DFT results

PdPtZn (Pm) was studied in r2SCAN, where its electronic density of states at the Fermi level N(EF) equals 0.39 per eV per atom.

monoclinic MnGa₄O₈ (C2/m, No. 12) was studied in r2SCAN+U, where its shear modulus equals 79.5 GPa, its modulus of elasticity equals 206 GPa, its Poisson ratio equals 0.29, its density equals 5.43 g/cm3, its bulk modulus (K) equals 157 GPa and its universal anisotropy index A^U equals 0.79.

Within r2SCAN, orthorhombic La₆YMg₂ (Fmmm, No. 69) is found to have a free-carrier plasma frequency of 2.54 eV, a r.m.s. Fermi speed of 2.59 ×10⁵ m/s, a λ × ρ0 of 21.5 ×10⁻¹⁶ Ω m², a min. plasma freq. of 2.48 eV, a largest principal plasma frequency of 2.60 eV and a ρλ along the most favorable axis of 20.2 ×10⁻¹⁶ Ω m².

Within r2SCAN, hexagonal RbAu₄In₆ (P6̄m2, No. 187) is found to have an average Bader charge of Rb of 0.73 e, an average Bader charge of Au of -0.92 e and an average Bader charge of In of 0.49 e.

triclinic Ba(OH)I·4H₂O (P1̄, No. 2) was studied in r2SCAN+rVV10, where its mdh* equals 7.7 mₑ, its VB effective density of states at 300 K equals 5.3e+20 per cm³ and its energy separation between the two highest valence bands equals 0.26 eV.

rhombohedral MgHf₃Fe₈ (R3m, No. 160) was studied in r2SCAN, where its volume magnetization μ0M equals 1.01 T and its P(EF) equals -26 %.

Within HSE06, rhombohedral ErCoH₆ (R3̄m, No. 166) (remark: 4f levels left out) is found to have a computed lowest direct bandgap of 3.44 eV.

Within r2SCAN, monoclinic Sr₂(CN₂)ICl (Cm, No. 8) is found to have a computed minimum vertical band gap in the presence of SOC of 4.76 eV.